First-principles data

Task: estimate the WC result for BaCd2PAs (P4mm).
Answer: harmonic mean of the directional hole effective masses 0.331 mₑ

Q: What does revPBE give for PbS2Zn (P3m1)?
A: The harmonic mean of the directional hole effective masses is 0.673 mₑ.

Task: estimate the PBE+D3(BJ) result for CdGaInO4 (R3m) (at 7.5 GPa) (remark: doubtful).
Answer: harmonic mean of the directional hole effective masses 1.159 mₑ

Q: What does GFN1-xTB (tight binding) give for MoSSe3W (Cm) (-0.8% biaxial strain in the (100) plane)?
A: The harmonic mean of the directional hole effective masses is 1.433 mₑ.

Task: estimate the PBE result for O6SnSrTi2 (P4/mmm) (remark: doubtful).
Answer: harmonic mean of the directional hole effective masses 0.849 mₑ

Task: estimate the PBE result for O2Sn (P6222) (remark: doubtful).
Answer: harmonic mean of the directional hole effective masses 6.482 mₑ

Task: estimate the LDA result for ZrSi2C3 (P3m1) (remark: doubtful).
Answer: harmonic mean of the directional hole effective masses 2.127 mₑ

Task: estimate the r²SCAN result for BeLa2Sb2Te (P-6m2).
Answer: harmonic mean of the directional hole effective masses 0.472 mₑ

Q: What does r2SCAN+D4 give for AgBaLaO6Te (F-43m) (remark: doubtful)?
A: The harmonic mean of the directional hole effective masses is 0.763 mₑ.

Q: What does PBEsol give for AsLi6P (P-6m2) (+1.5% biaxial strain in the (10-10) plane)?
A: The harmonic mean of the directional hole effective masses is 0.477 mₑ.

Q: What does r²SCAN give for Ba3HfO9Ti2 (Cmm2) (remark: doubtful)?
A: The harmonic mean of the directional hole effective masses is 1.235 mₑ.

Q: What does r2SCAN+D4 give for B7GaN8 (Imm2)?
A: The harmonic mean of the directional hole effective masses is 0.782 mₑ.

Task: estimate the PBE+U result for Ta3SbO10 (P4mm).
Answer: harmonic mean of the directional hole effective masses 1.529 mₑ

Task: estimate the LDA result for MgO8SiV2 (Amm2) (remark: doubtful).
Answer: harmonic mean of the directional hole effective masses 1.718 mₑ

Q: What does LDA give for MoS2Se2W (P-6m2)?
A: The harmonic mean of the directional hole effective masses is 0.758 mₑ.

Q: What does PBE+D3(BJ) give for InAlN2 (Pmn21) (+3% biaxial strain in the (001) plane)?
A: The harmonic mean of the directional hole effective masses is 0.425 mₑ.

Task: estimate the PBEsol result for PbCd5Se5Te (Cm).
Answer: harmonic mean of the directional hole effective masses 1.070 mₑ

Q: What does PBE give for AlAs6Ga5 (C222) (-1% biaxial strain in the (001) plane)?
A: The harmonic mean of the directional hole effective masses is 0.074 mₑ, the E_strained − E_unstrained is 1.643 meV/atom and the avg. in-plane stress (+ = tension) is -1.097 GPa.

Q: What does PBE give for Y2CaSe4 (Fd-3m)?
A: The harmonic mean of the directional hole effective masses is 0.698 mₑ, the G_Hill is 11.17 GPa, the aggregate Young's modulus Y (VRH) is 31.10 GPa, the C11 is 54.99 GPa and the C12 is 44.82 GPa.

Q: What does LDA give for SiO2 (P6222) (remark: doubtful)?
A: The harmonic mean of the directional hole effective masses is 2.659 mₑ.

Task: estimate the PBEsol result for K2NbO6Ta (C2).
Answer: harmonic mean of the directional hole effective masses 1.620 mₑ

Q: What does r²SCAN give for GaO2Rb (Fd-3m) (+2% biaxial strain in the (001) plane) (remark: doubtful)?
A: The harmonic mean of the directional hole effective masses is 2.027 mₑ.

Q: What does PBEsol give for HfS3SeSn (P3m1) (-1.2% uniaxial strain along [1-100]) (remark: doubtful: the gap is so narrow that the bands may be inverted)?
A: The harmonic mean of the directional hole effective masses is 0.293 mₑ.

Q: What does GLLB-SC give for AlGaHfMoO8 (Cm) (remark: doubtful)?
A: The harmonic mean of the directional hole effective masses is 6.509 mₑ.